{"formula": "W2SSe3", "sg": "P3m1", "xc": "optB88-vdW", "computed direct band gap [eV]": 1.118}
{"formula": "K5Cl3Br2", "sg": "R-3m", "case": "[0001]–[11-20] shear strain: +3.6%", "xc": "DFT (PBEsol)", "computed direct band gap [eV]": 4.499}